Pd (#166), (0001) face, 20.4 Å slab / HSEsol / theoretical bandgap: 0.00 eV; vs experiment: bulk Pd (Fm-3m): band gap 0 eV (a metal, no gap)
AgSbS2 (P4mm), (100) surface, 11.0 Å film / hybrid DFT (HSE06) / theoretical bandgap: 1.42 eV; vs experiment: bulk AgSbS2 (phase not stated): band gap 1.73 eV
Pd5Sn (#65), (100) face, 8.0 Å slab / HISS / theoretical bandgap: 0.00 eV
Hf4AuS8 (#216), (001) face, 15.6 Å slab / hybrid DFT (HSE06) / theoretical bandgap: 0.00 eV